crystal  space group  case  method  remark  result
PtLaSb  F-43m  -  HSE06 hybrid DFT  -  calculated band gap 0.78 eV
Be3MgSe4  P-43m  -  a fit to the RPA's screening (on r2SCAN's bands)  -  inverse range of the screening 1.23 Å⁻¹
Bi4Ni2Mn5  F-43m  -  r2SCAN meta-GGA  -  net magnetic moment 2.04 μB/atom
IrOsBaB2  I-4m2  gap: HSE06, wavelength: 248, period: 100, width: 30, height: 150  an index that was given by hand  with an index that was given by hand  wire-grid extinction ratio at 248 nm 51.0 dB; wire-grid transmittance at 248 nm 41 %; film's refractive index n at 248 nm 2.75; film's extinction coefficient k at 248 nm 1.69
PtFeKO4  Pmc21  -  r2SCAN+U  -  bulk modulus 145 GPa
CuPdPt2O7  Cmmm  -  r2SCAN+U  -  net magnetic moment 0.00 μB/atom
Pd8YCa7  Pm-3m  -  DFT (PBEsol)  -  phonon-limited resistivity at 300 K 9.2 μΩ cm
Fe2Se3S  Pmn21  (012) surface, no spin  r2SCAN+rVV10  may be polar  surface energy 1.35 J/m2
MgBeBN  P63/mmc  -  r2SCAN meta-GGA  -  resistivity at 300 K of a square wire 8 nm wide in r2SCAN, with any correction for spin-orbit coupling 60.0 μΩ cm; Drude lifetime of the electrons at 300 K in r2SCAN, with any correction for spin-orbit coupling 15.9 fs; phonon-limited resistivity at 77 K by Ziman's formula in r2SCAN, with any correction for spin-orbit coupling 0.71 μΩ cm; plasma energy in r2SCAN, with any correction for spin-orbit coupling 2.54 eV; rise of the phonon-limited resistivity with temperature at 300 K 0.657 % per K; ratio of the highest to the lowest resistivity by direction in r2SCAN, with any correction for spin-orbit coupling 6.87
BeCuF4  C2/c  temperature: 300  HSE06 hybrid DFT  -  share of the heat-carrying phonons' scattering that is by four-phonon collisions at 300 K by the Boltzmann equation in HSE06 22.1 %; free path beyond which half of the heat is carried at 300 K by the Boltzmann equation in HSE06 12.5 nm
Zr7B2N6(10-14) slab  P-3m1  -  r2SCAN meta-GGA  -  surface energy 1.88 J/m2
PdPtBe2  P4/mmm  -  r2SCAN meta-GGA  -  shear modulus 85 GPa; Young's modulus 223 GPa